Simulation summary

| compound | space group | case | method | density of states N(E) averaged over approximately EF ± 0.4 eV [states/eV per atom] |
|---|---|---|---|---|
| SbBN2 | P3m1, No. 156 | C_N (site 4 of 4), substitution level 1/16 | rev-vdW-DF2 | 0.129 |